Simulation summary

r2SCAN+rVV10 run on PtSO4 (Ibam) finished: ΔE_hull = 13 meV per atom, E_coh per atom = 4.43 eV/atom, mass density = 6.53 g/cc, formation energy with SOC = -0.990 eV/atom
r2SCAN run on pyrochlore Pt2Nd2O7 finished: n(Nd 5d) per atom summed over filled states = 1.2, centre of gravity of the occupied Nd 5d states with respect to the top of the valence band = -3.76 eV, n(Pt 5d) per atom summed over filled states = 7.7, centre of gravity of the occupied Pt 5d states with respect to the top of the valence band = -3.61 eV, n(O 2p) per atom summed over filled states = 4.9, centre of gravity of the occupied O 2p states with respect to the top of the valence band = -3.48 eV
r2SCAN run on Au2Ca5Ge2 (#64) finished: Ca 3d partial density of states at the Fermi level per eV per Ca atom = 0.41, Au 5d partial density of states at the Fermi level per eV per Au atom = 0.019, Ge 4s partial density of states at the Fermi level per eV per Ge atom = 0.024, Ge 4p partial density of states at the Fermi level per eV per Ge atom = 0.33
r2SCAN run on Zr2Co3Pt (R-3m) finished: R(450 nm) = 57 %, R(550 nm) = 59 %, R(633 nm) = 61 %, R(650 nm) = 61 %